r2SCAN run on monoclinic WTaB2 (C2/m), (21-1) facet finished: r2SCAN-calculated energy of nondissociative adsorption of N2 = -0.80 eV
r2SCAN run on monoclinic SnIr2Ca2 (C2/c), (11-1) facet finished: r2SCAN-calculated energy of nondissociative adsorption of N2 = -1.32 eV
r2SCAN run on triclinic Ti3HfGeSi7 (P-1), (001) facet finished: r2SCAN-calculated energy of nondissociative adsorption of N2 = -0.74 eV
r2SCAN run on tetragonal Al4Eu (I4/mmm), (112) facet finished: r2SCAN-calculated energy of nondissociative adsorption of N2 = -0.30 eV
r2SCAN run on hexagonal Ga4YCa (P6/mmm), (0001) facet finished: r2SCAN-calculated energy of nondissociative adsorption of N2 = -1.06 eV
r2SCAN run on tetragonal Zn2CuNi12V (P4/mmm), (114) facet finished: r2SCAN-calculated energy of nondissociative adsorption of N2 = -0.63 eV
r2SCAN run on monoclinic TiZrGeSi3 (C2), (100) facet finished: r2SCAN-calculated energy of nondissociative adsorption of N2 = -0.69 eV
r2SCAN run on hexagonal Be2Fe (P63/mmc), (0001) facet finished: r2SCAN-calculated energy of nondissociative adsorption of N2 = -0.65 eV